DFT results

According to HSE06 hybrid DFT, cubic Zr₄Rh₄Sb₃As (P4̄3m, No. 215) has a K_0 of 157 GPa. Experimentally, undoped Tl6SI4 (P4/mnc) has a band gap of 2.04 eV. According to N12-SX, an In dopant on a Tl site (InTl) (site 1 of 2) in tetragonal Tl₆SI₄ (P4/mnc, No. 128) (on 1 of 24 sublattice sites) has a calculated largest spacing between adjacent energy levels near the Fermi level of 2.240 eV and a calculated HOMO-LUMO gap of 2.240 eV. At the TM level, a neutral Sc interstitial (Scᵢ) in orthorhombic ScInN₂ (Pmc2₁, No. 26) (32 atoms per supercell, pure elements as reference) (remark: doubtful: it includes the strain energy of another functional's geometry) shows an E_f of 1.38 eV. At the BEEF-vdW level, a thin film exposing the (101̄1) face of Al (approx. thickness 11 Å, In instead of the outermost Al) shows a density of states N(E) averaged over approximately E_F ± 0.2 eV of 0.490 states/eV per atom. At the r2SCAN meta-GGA level, NiPdCu4Si2 (Cmmm) shows a mass per unit volume of 8.306 g/cm³, a mean distance to the closest neighbouring atom of 2.455 angstrom, an average distance from Ni to its 12 nearest neighbors of 2.554 angstrom and an average distance from Pd to its 12 nearest neighbors of 2.576 angstrom. At the GGA-PBEsol level, Nb substituting for V (8-fold site) in V3Mn4Si (R-3m) (1 in 12) shows a substitution energy of 0.91 eV. According to PBEsol+D3(BJ), hexagonal Mg₄Zn₃ (P6₃/m, No. 176) has a density of states N(E) averaged over approximately E_F ± 0.4 eV of 0.317 states/eV per atom. At the r2SCAN meta-GGA level, a thin film exposing the (101) face of PtIn₂ (approx. thickness 11 Å, Cd instead of the outermost In) shows a WF of 4.32 eV. According to GGA-PBEsol, the tetragonal Sr₆MgAg(100) surface (I4/mmm, No. 139) (11.4 Å thick film) has a WF of 2.68 eV. According to WC, tetragonal NaTlO₂ (I4₁/amd, No. 141) has a calculated E_gap of 0.74 eV. According to GGA-PBEsol, the orthorhombic ZrCoSi(100) surface (Pnma, No. 62) (6.4 Å thick film) has a WF of 4.64 eV. At the WC level, a Rh dopant on a Si site (RhSi) in HP3-SiS₂ (on 1 of 8 sublattice sites) shows a M_tot per cell of 1 μ_B and a maximum atom-resolved spin moment of 0.423 μ_B.